DFT results

## Mn impurity at the Σ9 (114)[1-10] symmetric tilt grain boundary in face-centered cubic Ir, one solute atom per 1.25 nm²
DFT (PBEsol) results
remark: the same calculation in r2SCAN missed its lab check
ΔE_seg for the most stable segregation site, bulk Ir substitutional reference (negative = attractive): -0.06 eV

## S at the coincidence-site interface joining Ir(111) to TiN(001), one solute atom per 1.02 nm², matched at 16:11 surface cells, rotated by 4.3°, TiN strained by 3.6% and 0.3%
r2SCAN meta-GGA results
remark: not checked against measurements; an idealized interface, with no sites tried inside the TiN
ΔE_seg for the most stable segregation site, bulk Ir substitutional reference (negative = attractive): -1.45 eV

## F at the Ir(111)/β-Si3N4(0001) coincidence interface, one solute atom per 1.60 nm², matched at 25:3 surface cells, rotated by 30°, Si3N4 strained by 3.2% and 3.2%
DFT (PBEsol) results
remark: not checked against measurements; an idealized interface, with no sites tried inside the Si3N4
ΔE_seg for the most stable segregation site, bulk Ir substitutional reference (negative = attractive): -4.24 eV

## F impurity at a coherent Ir(111)–Ru(0001) interface, substituting for Ir 3.3 Å from the interface plane, one solute atom per 0.77 nm², matched at 1:1 surface cells, rotated by 0°, Ru strained by 0.5% and 0.5%
r2SCAN meta-GGA results
remark: not checked against measurements; an idealized interface, with no sites tried inside the Ru
solute segregation energy, referenced to a substitutional site in bulk Ir (negative values favour segregation): -0.19 eV

## F at the coincidence interface of Ir(111) with Si-terminated 3C-SiC(111), substituting for Ir 0.2 Å from the interface plane, one solute atom per 0.77 nm², matched at 4:3 surface cells, rotated by 30°, SiC strained by 1.9% and 1.9%
r2SCAN meta-GGA results
remark: not checked against measurements; an idealized interface, with no sites tried inside the SiC
solute segregation energy, referenced to a substitutional site in bulk Ir (negative values favour segregation): -2.62 eV